First-principles data

Calculations on an O atom (bonded to 2 In and 1 Ga at 1.87 to 2.11 Å) in amorphous InGaZnO4 with a low mass density of 5.53 g cm⁻³ (pristine structure from quench run 4) with r²SCAN (remark: such values missed their lab check; a learned potential made the glass) yield a C_Q(¹⁷O) of 2.44 MHz and a quadrupolar asymmetry of 0.86.